{"formula": "H8CdCuO4Cl4", "sg": "P-1", "xc": "vdW-DF-cx", "largest spin moment on one atom [μB]": 0.536}
{"formula": "trigonal LiSr3Ru2O9", "sg": "P-3, No. 147", "case": "strontium-site tungsten (site 1 of 2), substitution level 1/9", "xc": "HSE", "density of states within about 0.4 eV of the Fermi level [states/eV per atom]": 0.236}
{"formula": "monoclinic CuB2C8N8", "sg": "C2/m, No. 12", "case": "nanosheet, N = 2 layers", "xc": "rVV10", "ionization energy [eV]": 9.1}
{"formula": "Mg5Bi", "case": "(10-10) film, about 8 Å thick ({11-20} on the underlying hexagonal axes), with Cd for the outermost Mg", "xc": "HSE", "density of states within about 0.2 eV of the Fermi level [states/eV per atom]": 0.340}
{"formula": "orthorhombic ZrTaAlC", "sg": "Imm2, No. 44", "xc": "SevenNet-0 (machine-learned potential)", "bulk modulus [GPa]": 133}
{"formula": "hexagonal MgCu2 (10-10) surface", "sg": "P63/mmc, No. 194", "case": "slab thickness = 4.3 Å", "xc": "EAM (force field)", "surface energy [J/m2]": 1.0}
{"formula": "Cu2GaAlSe4", "sg": "I-42m", "case": "Sn substituting for Al, 1 in 5", "xc": "TASK", "net spin moment of the cell [μB]": 1, "largest spin moment on one atom [μB]": 0.147}
{"formula": "ferroelectric LiTaO3", "case": "tantalum-site aluminum, substitution level 1/8", "xc": "LAK", "remark": "doubtful: it includes the strain energy of another functional's geometry", "substitution energy [eV]": 5.8}